Calculated properties

r2SCAN gives a neutral missing C atom (V$_{\mathrm{C}}$) in Sc$_8$C$_3$NS$_3$ (R$\bar{3}$m, No. 166) (calculated in a cell of 30 atoms) an electronic DOS in a window of about ±0.4 eV centered on the Fermi energy of 0.385 states/eV per atom.

r²SCAN+D3(BJ)-ATM gives the (010) surface of Ag2SiTe3 (Cc) (6.6 Å film) a surface energy of 0.37 J/m².

MACE-MPA-0 (machine-learned potential) predicts that the (001) surface of Cr2Rh5 (C2/c) (16.9 Å film) has a surface energy of 2.48 J/m².

HSE06 predicts that Mg$_2$TiAu$_3$(110) surface (P4/mmm, No. 123) (t$_{film}$ = 6.7 Å) has an electronic DOS in a window of about ±0.2 eV centered on the Fermi energy of 0.359 states/eV per atom and a largest on-site spin moment of 1.337 Bohr magnetons.

HSE06 gives a neutral Bi interstitial (Bi$_{\mathrm{i}}$) in PbBi$_2$Po$_4$ (R$\bar{3}$m, No. 166) (supercell size: 28 atoms, reference: pure elements) (remark: doubtful: it includes the strain energy of another functional's geometry) a formation energy E$_f$ of 1.70 eV.

HSE06 gives SrMoO$_4$(100) surface (Cmcm, No. 63) (t$_{film}$ = 11.4 Å) an IP of 8.46 eV.

GAM gives neutral interstitial Li (Li$_{\mathrm{i}}$) in HMnNiO$_3$ (Cmc2$_1$, No. 36) (supercell size: 24 atoms, reference: pure elements) (remark: doubtful: it includes the strain energy of another functional's geometry) a formation energy E$_f$ of -0.21 eV.

PBEsol gives hexagonal Y$_2$O$_3$(10$\bar{1}$1) surface (P$\bar{3}$m1, No. 164) (t$_{film}$ = 16.6 Å) an electron affinity (EA) of 1.29 eV. In experiments on Y2O3 (Ia-3), the electron affinity is 1.84 eV.

HSE06 gives Bi substituting for Sb (site 6 of 8) in In3AlSb4 (Cm) (1 in 16) (remark: doubtful: it includes the strain energy of another functional's geometry) a ΔE$_{sub}$ of 0.39 eV.

HSE06 predicts that neutral interstitial H (H$_{\mathrm{i}}$) in Zr$_3$PdAu$_2$Zn$_3$ (P$\bar{6}$2m, No. 189) (calculated in a cell of 27 atoms) has an electronic DOS in a window of about ±0.4 eV centered on the Fermi energy of 0.461 states/eV per atom.

HISS gives a neutral vacancy on the In sublattice (V_In) in InGaAl4Sb6 (No. 6) (48-atom cell) a calculated widest band gap in the vicinity of the Fermi level of 0.944 eV, a net magnetic moment of the simulation cell (spin only) of 1 Bohr magnetons and a largest on-site spin moment of 0.232 Bohr magnetons.

MACE-MPA-0 (machine-learned potential) gives CrIr$_3$(111) surface (Pm$\bar{3}$m, No. 221) (t$_{film}$ = 8.7 Å) a surface energy of 2.45 J/m².